AlRh3 (P6_3/mmc), at the lattice parameters of Rh3In by r2SCAN+SOC -> density of states N(E) averaged over approximately E_F ± 0.2 eV 0.794 states/eV per atom
Nb4Ru2Mo3 (P-3m1) by HSE06 -> density of states N(E) averaged over approximately E_F ± 0.2 eV 0.469 states/eV per atom
GaFe2Zr (Fm-3m) by PBEsol -> density of states N(E) averaged over approximately E_F ± 0.2 eV 1.091 states/eV per atom, Fermi-surface average of v_F 1.915 10⁵ m/s, near-E_F spin polarization -76.90 %, Hill shear modulus 89.79 GPa, VRH Young's modulus 232.2 GPa, elastic constant C11 289.6 GPa
TiZnNi6 (Cmmm) by HISS -> density of states N(E) averaged over approximately E_F ± 0.2 eV 0.376 states/eV per atom
fcc Ir (Fm-3m) by HSE06 -> density of states N(E) averaged over approximately E_F ± 0.2 eV 0.721 states/eV per atom, Fermi-surface average of v_F 9.561 10⁵ m/s
Cu4BaAs2 (Cmmm), (100) biaxial strain, ε = +2.4% by HSE12s+SOC -> density of states N(E) averaged over approximately E_F ± 0.2 eV 0.265 states/eV per atom, average of the two in-plane principal stresses (tension taken as positive) 2.844 GPa
Ti6TeSe3 (Amm2) by r2SCAN+rVV10 -> density of states N(E) averaged over approximately E_F ± 0.2 eV 0.450 states/eV per atom
L12 CoNi3 by PBEsol+SOC -> density of states N(E) averaged over approximately E_F ± 0.2 eV 1.557 states/eV per atom, highest spin magnetic moment among all atomic sites 1.684 μB, largest absolute orbital contribution to an atom's magnetic moment 0.101 μB; vs measured: CoNi3 (Fm-3m): ordered moment 1.9 μB (for Co, neutron diffraction)
Cu2RhTi (I4/mmm) by PBEsol -> density of states N(E) averaged over approximately E_F ± 0.2 eV 0.412 states/eV per atom, Fermi-surface average of v_F 3.918 10⁵ m/s, Hill shear modulus 68.53 GPa, VRH Young's modulus 183.9 GPa, elastic constant C11 262.6 GPa, elastic constant C12 189.0 GPa
TiAg3S4 (P-43m), on the lattice of TiAg3Se4 by HSE06 -> density of states N(E) averaged over approximately E_F ± 0.2 eV 0.474 states/eV per atom
MoTa5Ti2 (I4/mmm) by TM -> density of states N(E) averaged over approximately E_F ± 0.2 eV 1.519 states/eV per atom
NbRu3 (Pm-3m), on the lattice of NbNi3 by r2SCAN+SOC -> density of states N(E) averaged over approximately E_F ± 0.2 eV 0.819 states/eV per atom
CoTiSi (P-62m), ε_[11-20] = +2.4%, uniaxial by rev-vdW-DF2 -> density of states N(E) averaged over approximately E_F ± 0.2 eV 0.772 states/eV per atom
NbSiAs (P4/nmm), -3% biaxial strain parallel to (110), zero out-of-plane strain by r²SCAN -> density of states N(E) averaged over approximately E_F ± 0.2 eV 0.170 states/eV per atom, direction-averaged Drude plasma frequency 2.494 eV, direction-averaged ρλ 39.47 10⁻¹⁶ Ω m², strain energy per atom 42.01 meV atom⁻¹, average of the two in-plane principal stresses (tension taken as positive) -15.03 GPa
GaNi2Pd (P4/mmm), (110) biaxial strain, ε = -0.8% by r²SCAN -> density of states N(E) averaged over approximately E_F ± 0.2 eV 0.608 states/eV per atom, Fermi-surface average of v_F 3.168 10⁵ m/s, near-E_F spin polarization -64.03 %, highest spin magnetic moment among all atomic sites 0.474 μB, strain energy per atom 1.720 meV atom⁻¹, average of the two in-plane principal stresses (tension taken as positive) -2.772 GPa
CuCo3Nb2 (R-3m) by PBEsol -> density of states N(E) averaged over approximately E_F ± 0.2 eV 1.350 states/eV per atom, Hill shear modulus 110.3 GPa, VRH Young's modulus 287.2 GPa, elastic constant C11 412.3 GPa, elastic constant C12 157.6 GPa, elastic constant C13 157.4 GPa